DFT results

MoReC in P63mc by r2SCAN meta-GGA → magnetization M 0.00 Bohr magnetons per atom
NiHf(BO3)2 in #13 by r2SCAN+U → magnetization M 0.00 Bohr magnetons per atom
Ba2ZnGaAsO3 in #14 by r2SCAN meta-GGA → magnetization M 0.00 Bohr magnetons per atom
AlSbO3 in #182 by r2SCAN+rVV10 → magnetization M 0.00 Bohr magnetons per atom
Ba3Si2O7 in #14 by r2SCAN meta-GGA → magnetization M 0.00 Bohr magnetons per atom
TiNiCuSn in #216 by r2SCAN meta-GGA → magnetization M 0.00 Bohr magnetons per atom
Ba2CdAs2 in Pnma by r2SCAN meta-GGA → magnetization M 0.00 Bohr magnetons per atom
SrLaZnSbO6 in #4 by r2SCAN meta-GGA → magnetization M 0.00 Bohr magnetons per atom